According to r2SCAN on r2SCAN+rVV10 geometries, a surface O atom (bonded to H and Si, and to Zr of the adsorbate; 0.1 Å above the adsorbate-free surface's top heavy atom; one of 2 alike) beside intact adsorbed ZrF4 on α-cristobalite SiO2(101) with 4.9 single silanols per nm² (coverage 0.61 per nm²) has a Bader charge of O (ground state) of -1.45 e, a Bader charge of O (with the core hole, counting its charge) of -0.90 e and a range of the initial-state O 1s shifts over the like atoms (highest less lowest) of 0.21 eV. At the r2SCAN on r2SCAN+rVV10 geometries level, an O atom (in ClMoO2; bonded to Mo) of the adsorbed product of the step O-H* + MoO2Cl2 → O-MoO2Cl* + HCl on amorphous HfO2 bearing 6.7 OH groups per square nanometer (adsorption density 0.84 nm⁻²) (remark: one small patch, and a learned potential made the glass; the product may have lower forms) shows a Bader charge of O (ground state) of -0.78 e, a Bader charge of O (with the core hole, counting its charge) of -0.50 e and an adsorbate's gain of Bader electrons with the core hole (which overstates the charge transfer) of 0.39.